Simulation summary

Q: What does SCAN give for Be2SSe [P-4m2] (+1% biaxial strain in the (100) plane)?
A: The energy difference ΔE with respect to the unstrained lattice is 1.685 meV/atom and the mean biaxial stress (tension positive) is 1.999 GPa.

Task: estimate the r2SCAN result for CuSc3Y3Si2 [P-62m].
Answer: E_form -0.52 eV per atom

Q: What does WC give for GaHfCa [P4/nmm]?
A: The D(E) averaged from about 0.2 eV below to about 0.2 eV above EF is 0.810 states/eV per atom.

Q: What does rVV10 give for elemental sulfur [P3221] (remark: doubtful: it relaxed to a cell whose proportions differ from the given one's by over 8%)?
A: The wavenumber of the lowest-lying optical phonon at the Brillouin zone centre (negative if imaginary) is 18.25 cm⁻¹.

Q: What does PBEsol on HSE06 bands with spin–orbit coupling give for GeSi7 [Cmm2]?
A: The directionally averaged electron mobility at 300 K is 4671 cm²/Vs and the p-type carrier mobility at 300 K (orientational average) is 1141 cm²/Vs.

Q: What does AM05 give for diindium trisulfide [C2/m] (+1% isotropic strain within the (001) plane)?
A: The theoretical Eg (direct) is 1.002 eV.
Experiment gives unstrained In2S3 (β, I41/amd) a smallest direct gap of 2.03 eV (300 K, optical).

Q: What does HSE06 give for V5ZrN6 [P-3m1] (in the unit cell of ZrTi5N6)?
A: The theoretical band gap is 0.00 eV.

Q: What does PBEsol give for CsRbCaH4 [I4mm]?
A: The V/N is 21.5 Å³ per atom.